First-principles data

Compound & Symmetry & Case & Functional & Remark & Result \\
\hline
W3Ta & P4/mmm & - & DFT-r2SCAN & - & bulk modulus 291 GPa \\
SrCO3 & R3m & +2% uniaxial strain along [1-100] & PBEsol+D3(BJ) & - & energy relative to the unstrained cell 1.988 meV/atom; uniaxial stress, positive in tension 2.634 GPa \\
K2MgSiS4 & I-42m & - & vdW-DF-C09 & - & calculated smallest direct gap 3.536 eV \\
ordered Zr0.5Ti0.5NbN2 & Pmmm & - & SevenNet-l3i5 (machine-learned potential) & - & formation energy -1.3 eV/atom \\
CdLu3N & Pm-3m & - & DFT-HSE06 & without LO-TO splitting & highest zone-center phonon frequency 372 cm-1 \\
In4AlN2As3 & R3m & - & PET-OMAD-S (machine-learned potential) & - & formation energy 0.1 eV/atom \\
CsInSe & Cmcm & - & DFT-HSE06 & - & calculated smallest direct gap 0.193 eV \\
ZrPd6In & P4/mmm & - & DFT-PBEsol & - & density of states within about 0.2 eV of the Fermi level 0.377 states/eV per atom; shear modulus (Hill average) 72.97 GPa; Young's modulus (Hill average) 193.1 GPa; elastic constant C11 247.1 GPa; elastic constant C12 151.7 GPa; elastic constant C13 148.9 GPa \\